Calculated properties

AlB2-type niobium diboride (No. 191), under biaxial strain of +0.8% in the (10-10) plane by HSE06 -> theoretical band gap 0.00 eV; vs measured: unstrained NbB2 (AlB2 type, P6/mmm): band gap 0 eV (a metal, no gap)
CdAlSbTe (No. 160) by M08-HX -> theoretical band gap 4.05 eV
K<sub>2</sub>CoF<sub>2</sub>Br<sub>2</sub> (No. 12), under biaxial strain of +1% in the (001) plane by GGA-PBEsol (remark: doubtful: the cell isn't fully relaxed) -> theoretical band gap 0.22 eV
RbScSbH (No. 156) by r²SCAN0 -> theoretical band gap 3.33 eV
zinc silicon nitride (No. 156), -0.75% uniaxial deformation along [11-20] by LAK -> theoretical band gap 1.47 eV
Cs<sub>2</sub>KCuF<sub>6</sub> (No. 225) by OFR2 -> theoretical band gap 1.50 eV
Sc2SnN3 (Immm) by r²SCAN+SOC -> theoretical band gap 0.00 eV
BaBTe<sub>3</sub> (No. 1) by r²SCAN0 -> theoretical band gap 2.07 eV
BaZnGa<sub>2</sub>Al (No. 119), +2% uniaxial deformation along [001] by LDA -> theoretical band gap 0.00 eV
YLaCu (No. 63) by WC -> theoretical band gap 0.00 eV
ordered Sc<sub>2</sub>Se<sub>1.75</sub>S<sub>1.25</sub> (No. 5) by DD-RSH-CAM -> theoretical band gap 1.81 eV
VIr2Zn (P4/mmm) by HSE06 -> theoretical band gap 0.00 eV
germanium ditelluride (No. 43) by LDA -> theoretical band gap 0.36 eV; vs measured: GeTe2 (phase not stated): optical gap 0.81 eV (film, annealed at 120 °C, partly crystallised, Tauc plot)
InGeCrF6 (P3), +1.5% uniaxial strain along [11-20], other dimensions held by HSE06 -> theoretical band gap 3.48 eV
NiW3B4 (Cm), +5.4% shear strain between [100] and [010] by r²SCAN+rVV10 -> theoretical band gap 0.00 eV
BeZn2HgTe4 (P-42m) by GGA-PBEsol -> theoretical band gap 0.86 eV
Cs3Au2Br (Immm) by DD-r²SCANH -> theoretical band gap 4.22 eV
YZrAl6 (P-6m2) by PBEsol+SOC -> theoretical band gap 0.00 eV
LiAgGa<sub>2</sub>Te<sub>4</sub> (No. 82), +2.4% uniaxial deformation along [110] by HSE06 -> theoretical band gap 1.87 eV
HfZrMo4 (F-43m), on the lattice of HfZrCo4 by r²SCAN-L -> theoretical band gap 0.00 eV
Th<sub>4</sub>N<sub>4</sub>BrCl<sub>3</sub> (No. 107) by HSEsol -> theoretical band gap 3.58 eV
LaCuNiP<sub>2</sub> (No. 119) by PBEsol+DMFT -> theoretical band gap 0.00 eV
tricobalt nitride (No. 187) by PBEsol+SOC -> theoretical band gap 0.00 eV
stannite-type AZTS, +1% biaxial (110) strain at constant perpendicular cell length by RS-DDH -> theoretical band gap 1.41 eV